DFT results

Task: estimate the DFT (PBEsol) result for a (101)-oriented slab of YNi2Cu4 (slab thickness of about 8 Å, indexed in the ordered cell, Cu atoms nearest the surface replaced with Ag).
Answer: electron work function 4.6 eV

Q: What does DFT (PBEsol) give for RbLaTl2Br6 in R3?
A: The E_form is -1.6 eV/atom.

Q: What does hybrid DFT (HSE06) give for the (11-20) surface of Hf2PSe in R3m (3.6 Å film) (remark: doubtful: it includes the strain energy of another functional's geometry)?
A: The surface energy σ is 1.2 J/m^2.

Task: estimate the DFT (PBEsol) result for the (100) surface of MgAl2GeN4 in I-42m (9.0 Å film) (remark: doubtful: the gap is so narrow that the bands may be crossed or inverted).
Answer: calculated lowest direct band-gap energy E_dir 0.054 eV

Task: estimate the optB88-vdW result for Ag4ZnCdAl2Te8 in C2.
Answer: DOS near EF (about ±0.4 eV) 0.519 states/eV per atom

Q: What does hybrid DFT (HSE06) give for zirconium substituting for yttrium (Zr_Y) in YRhPtSi2 in Cmme (1-in-6 replacement)?
A: The DOS near EF (about ±0.4 eV) is 0.279 states/eV per atom.

Experiment gives bulk YC2 (CaC2 type (C11a), body-centred tetragonal, I4/mmm) a band gap of 0 eV (a metal, no gap).
Task: estimate the hybrid DFT (HSE06) result for the CaC2-type YC2 (0 0 1) surface (9.2 Å thick layer).
Answer: calculated VBM–CBM gap 0.0 eV

Q: What does DFT (r2SCAN) give for Ta4Mo in R-3m?
A: The mean atomic volume is 18 Å³ per atom.

Q: What does sX-LDA give for InAl2P3 in Cc?
A: The calculated VBM–CBM gap is 1.9 eV.

Task: estimate the DFT (r2SCAN) result for the Hf3FeRh2 (1 0 1) surface in P4/mmm (11.9 Å thick layer).
Answer: net magnetic moment μ 0.2 μB/atom

Q: What does DFT (r2SCAN) give for nitrogen substituting for carbon (N_C) (site 3 of 3) in Si3C in R3 (1-in-12 replacement)?
A: The a-axis lattice constant is 5.945 angstrom, the unit-cell parameter c is 17.48 angstrom, the average distance from the dopant site to its nearest neighbor is 1.745 angstrom and the ΔV_atom/V_atom is 1.146 %.

Q: What does HISS give for Ti2IrGe2 in C2/m?
A: The DOS near EF (about ±0.4 eV) is 0.361 states/eV per atom.

Task: estimate the hybrid DFT (HSE06) result for iron substituting for platinum (Fe_Pt) in TaPt in Pmma (1-in-16 replacement) (remark: doubtful: it includes the strain energy of another functional's geometry).
Answer: substitutional energy 2.6 eV

Q: What does r2SCAN+D4 give for a neutral silver self-interstitial (Ag_i) in Sr2CaAg2 in P4/mbm (30-atom simulation cell)?
A: The DOS near EF (about ±0.4 eV) is 0.631 states/eV per atom.

Task: estimate the r2SCAN+SOC result for the IrInO4 (0 0 1) surface in P21/c (5.2 Å thick layer).
Answer: ionization potential (IP) 6.0 eV

Task: estimate the DFT (PBEsol) result for the MgPb2S2Se (11-20) surface in P3m1 (8.1 Å thick layer).
Answer: E_vac − E_CBM 3.4 eV